Simulation summary

formula & case & method & remark & transition level above valence band of amorphous In2O3 (0/-1) [eV] \\
\hline
In on Hf's site near the interface of amorphous HfO2 on amorphous In2O3 & 5.4 Å into the amorphous HfO2 from interface 1, at a site bonded to 7 O & TASK & one site in one model; one charge is only metastable; the same calculation in HSE06 missed its lab check & -0.08 \\